Formula & Space group & System & Functional & Remark & Result \\
\hline
reaction Ru(C2H5)Cp(CO)2* + O* → Ru(C2H5)(CO)2* + cyclo[CH(O)CHCHCHCH]* on Ru(0001) precovered with 5.0 O per nm² & - & 1.59 nm² cell & harmonic transition-state theory on RPBE//rev-vdW-DF2 & the barrier may be too high, as the path starts above the reactants' lowest state; only an estimate, as no saddle converged; may be too fast, as any rise to the separated fragments isn't counted & log10 of the forward rate constant in site⁻¹ s⁻¹ at 200 °C and unit coverages -9.7; log10 of the forward rate constant in site⁻¹ s⁻¹ at 300 °C and unit coverages -5.5; log10 of the forward rate constant in site⁻¹ s⁻¹ at 400 °C and unit coverages -2.6 \\
bare W(110) & - & F atom (bonded to H, and to W of the surface) of intact adsorbed HF, coverage 0.88 per nm² & PBEsol ΔSCF on r2SCAN+rVV10 geometries & not checked against measurements; at best metastable, as a reacted form is lower & BE(F 1s) + Φ(adsorbate-free surface) − BE(F 1s, F bonded to H in HF gas) -3.21 eV \\
the third transition state in the aqueous cleavage of the Ge-O bond of Ge(OH)3-OSiH3 (a cluster model of SiGe's oxide) by acid hydrolysis with H3O⁺ & - & 2 further explicit waters, etchant at 1 mol/L, associative path; at this point: Ge-O breaks and H transfer & B3LYP-D4/C-PCM & - & length of the Ge–O bond to the leaving group 2.293 Å; imaginary-mode frequency νi (magnitude) 403 cm-1 \\
gas-phase dissociative ionization e⁻ + Zr(tBu)(OMe)3 → Zr(OMe)3⁺ + tBu + 2 e⁻ & - & - & ωB97M-V//ωB97X-D3(BJ) & not checked against measurements & 0 K thermochemical limit for the reaction 8.48 eV \\
clean (001) surface of tetragonal, β-Mo2N-structured W2N & - & ordered monolayer of the thiol C8H18S (R-SH → RS* + ½ H2, R = octyl), 5.46 molecules per nm², 1 per cell & optB88-vdW on rev-vdW-DF2 geometries & not checked against measurements; noisy by about 0.05 eV & substrate work function before coating 4.23 eV \\
formation of RhH2(PH2)(CO)3 from RhH(CO)3 and PH3 by gas-phase oxidative addition & - & - & PW6B95-D3(BJ)//ωB97X-D3(BJ) & the same calculation in ωB97M-V missed its lab check on activation energies & singlet TS enthalpy relative to isolated reactants (T = 298 K) 13.6 kJ mol⁻¹ \\
clean 4H-SiC (11-20) & - & C atom (in C2H5O; bonded to 2 H, O and C) of reacted EtOH (split into C2H5O (on Si) and H (on C)), coverage 0.93 per nm² & r2SCAN on r2SCAN+rVV10 geometries & other products may be lower & ground-state Bader charge of C 0.55 e; Bader charge on core-ionised C, counting the hole's positive charge -0.56 e; screening electrons gained by the adsorbate with the core hole (Bader count, which overstates charge transfer) 0.16 \\
gallium mononitride (GaN) & - & defect pair of a nitrogen vacancy defect and substitutional manganese on the gallium site (Vac_N–Mn_Ga), charge +3, spin 2, about Cs symmetry, nucleus: N with 1 Mn at 1.91 Å and 3 Ga at 1.97 to 1.99 Å, 1.91 Å from the atom with the most spin & HSE06 & - & a_iso(¹⁴N) -3.09 MHz; dipolar hyperfine coupling T of ¹⁴N (A∥ = A_iso + 2T) -1.76 MHz; ¹⁴N NQCC 1.08 MHz; electric field gradient asymmetry parameter 0.37; spin density integrated over the atom's Voronoi cell -0.072 electrons; l = 0 projected spin population in the atom's PAW sphere -0.006 electrons \\
zinc monosulfide (ZnS) & F-43m & sulfur on the zinc site at the undissociated screw dislocation, Burgers vector 1/2⟨110⟩, line along ⟨110⟩, core structure: shuffle set, in the middle of a six-membered ring, one defect per 15.2 Å of line & r2SCAN & - & S nearest-neighbour distance at the dislocation core (q = -2) 2.10 Å; Loewdin partial charge of the sulfur atom at the dislocation core, for overall defect charge -2 -0.45 e; separation between the most favourable binding site and the centre of the dislocation core in charge state -2 1.9 Å; excess Voronoi volume of its most stable site in the clean dislocation core, for charge state -2 0.8 % \\
TS2 of H2O2-mediated oxidation of the Si-Ge bond in the Si(GeH3)(OH)2-GeH3 cluster (SiGe model) in aqueous solution & - & 2 further explicit waters, etchant at 1 mol/L, multistep oxidation; at this point: Ge-O forms, Si-Ge breaks, O-O breaks and H transfer & B3LYP-D4/C-PCM & - & length of the Si–Ge bond to the leaving group 2.526 Å; imaginary-mode frequency νi (magnitude) 425 cm-1 \\
fluorinated anatase TiO2(101), with 5.2 terminal F and 5.2 bridging F per nm² & - & O atom (bonded to H and C, and to Ti of the surface; donating an H bond to F) of intact adsorbed acetylacetone (enol), coverage 0.86 per nm² & r2SCAN on r2SCAN+rVV10 geometries & a bond of the surface opens & ground-state Bader charge of O -1.25 e; Bader charge on core-ionised O, counting the hole's positive charge -0.79 e; screening electrons gained by the adsorbate with the core hole (Bader count, which overstates charge transfer) 0.16 \\
acac loss from adsorbed Rh(acac)(CO)2, giving Rh(CO)2* and acac*, over Rh(111) at a precoverage of 6.4 CH3 per nm² & - & 1.57 nm² cell, acac: acetylacetonate & harmonic transition-state theory on RPBE//rev-vdW-DF2 & any barrier to entering the layer is left out; DFT didn't follow the whole path; may be too fast, as any rise to the separated fragments isn't counted & log10 of the reactive uptake coefficient at 300 °C, excluding site blocking by the layer -42.4 \\
adsorption structure of O2 on bare, non-hydroxylated α-Al2O3(1-102) & - & coverage 0.82 per nm², intact & HSE06-D3//r2SCAN+rVV10 & not checked against measurements & electronic adsorption energy ΔE_ads, exothermic negative -0.21 eV \\
carbon on the gallium site near the interface of Al2O3 on cation-terminated In0.5Ga0.5As(001) & - & 2.9 Å into the In0.5Ga0.5As from interface 1, the upper cation-terminated (001) face of In0.5Ga0.5As against Al2O3 & r2SCAN & one site in one model; shallow levels aren't counted; includes a wider rearrangement of the stack & defect charge q stable over the whole In0.5Ga0.5As bandgap 1 e \\
zinc telluride (ZnTe) & - & zinc vacancy defect (Vac_Zn), net spin 0 μB at charge 0 and 1 μB at charge -1 & r2SCAN & the spin is unsure; one vibration describes it poorly; one charge would lose its carrier to a band; such values missed their lab check & energy of the effective phonon mode at charge 0, 1D configuration coordinate for the 0/-1 transition 13 meV; mean number of phonons emitted (Huang–Rhys factor) on relaxing in charge state -1 from the charge 0 geometry 91; energy of the effective phonon mode at charge -1, 1D configuration coordinate for the 0/-1 transition 17 meV; 0 K emission peak width (FWHM) for capture of a CBM electron by the 0 charge state 0.24 eV \\
non-crystalline In–Ga–Zn oxide with [In]:[Ga]:[Zn] = 2:1:3 & - & Zn atom (neighbours O at 1.88, 1.89 and 1.91 Å; nearest metal Ga at 3.20 Å; 2.55 Å from the defect) at an O vacancy (charge +2; the missing O was bonded to 1 Ga and 3 Zn; nearest metals Zn at 2.3 Å, Zn at 2.4 Å, Zn at 2.6 Å, Ga at 3.0 Å and Zn at 3.4 Å) & r2SCAN & such values missed their lab check; a learned potential made the glass & ⁶⁷Zn NQCC (C_Q) 50.5 MHz; quadrupolar asymmetry parameter ηQ 0.29 \\
amorphous InGaZnO4 of low density (5.24 g/cm³) & - & O atom (bonded to 1 In, 1 Ga and 1 Zn; 3.42 Å from the defect) at an O vacancy with one H 2.6 Å away (charge -1; as H on metal; the missing O was bonded to 2 In and 2 Zn; the metals nearest to the vacant site are In at 1.6 Å, In at 2.0 Å, Zn at 2.2 Å, Zn at 2.3 Å and Ga at 3.4 Å) & HSE06 on r2SCAN geometries & such values missed their lab check; a learned potential made the glass; metals trap two of the electrons, and in HSE06 such forms are almost never as stable as charge +1 & NQCC C_Q for ¹⁷O -3.69 MHz \\
bilayer of α-In2Se3-type In2Te3 (fourfold side up) on α-In2Se3-type In2Te3 (fourfold side down) in AbBcA AbCcA stacking & - & sites lettered from the bottom, anions in capitals & HSE06-D3(BJ) on r2SCAN+rVV10 geometries & not checked against measurements; a layer's own planes slip at some shifts, so it may keep its form only by symmetry; sensitive to the layer spacing, which this method didn't relax & E_rel (reference: AbBcA BcAaB stacking) 237.51 meV per unit cell \\
homogeneous gas-phase protolytic reaction between RuCl4 and HI producing RuCl3I and HCl & - & - & ωB97X-D3(BJ) & a ground state's spin is unsure & Ru–Cl bond distance (reacting bond, first reactant) 2.16 Å; Mayer bond order in reactant 1 of the Ru–Cl bond involved in the reaction 1.10; q_Hirshfeld(Ru) in the first reactant 0.51 e \\
the reaction SiF3CH3* → CH3* + SiF3* on Ni/Si-terminated NiSi(010) (axes b < a < c) & - & - & RPBE//rev-vdW-DF2 & not checked against measurements & reaction energy at infinite separation of the adsorbed species -0.29 eV \\
non-crystalline In–Ga–Zn oxide with [In]:[Ga]:[Zn] = 4:1:1 & - & O atom (bonded to 3 In and 2 Zn; 3.43 Å from the defect) at interstitial H (charge +1; as a hydroxyl; nearest metals Zn at 2.5 Å, In at 2.6 Å, In at 2.6 Å, In at 3.3 Å and Zn at 3.4 Å) & r2SCAN & not checked against measurements; a learned potential made the glass; without the cell's charged background, about 0.2 eV higher per unit of positive charge; with the core hole its sign may differ & initial-state oxygen 1s core-electron binding energy minus its mean value in the film without defects -0.44 eV; O 1s binding energy shift in the initial-state approximation, relative to the same atom without the defect 0.03 eV \\
amorphous gallium-zinc oxide (1:2 Ga:Zn) & - & O atom (bonded to 2 Ga and 1 Zn; 2.42 Å from the defect) at an O vacancy holding two H (charge +2; as one H on metal and a hydroxyl; the missing O was bonded to 1 Ga and 3 Zn; nearest metals Ga at 1.7 Å, Zn at 2.1 Å, Zn at 2.3 Å, Zn at 2.9 Å and Ga at 3.4 Å) & LAK on r2SCAN geometries & such values missed their lab check; a learned potential made the glass & NQCC C_Q for ¹⁷O 5.03 MHz \\
the gas-phase abstraction Al(CH3CH(CH3)O)(CH3)2 + F → Al(CH3CH(CH3)O)(CH2)(CH3) + HF & - & - & ωB97X-D3(BJ) & - & ΔS_rxn at 298 K and 1 bar 12.0 J/(mol K); zero-point energy difference (products minus reactants) -8.6 kJ mol⁻¹ \\
Ga2O3 & C2/m & cleavage on the (010) plane, β-gallia-type structure, axes b < c < a, β = 104°, cut between atomic planes 1.52 Å apart, with Ga and O outermost on both sides & r2SCAN & on a k-mesh that may miss the band edges & calculated Eg with the two halves rigidly pulled apart by 0.15 Å 2.69 eV; calculated Eg with the two halves rigidly pulled apart by 0.3 Å 2.37 eV; calculated Eg with the two halves rigidly pulled apart by 0.45 Å 2.06 eV; calculated Eg with the two halves rigidly pulled apart by 0.6 Å 1.75 eV; calculated Eg with the two halves rigidly pulled apart by 0.8 Å 1.37 eV; calculated Eg with the two halves rigidly pulled apart by 1.05 Å 0.96 eV \\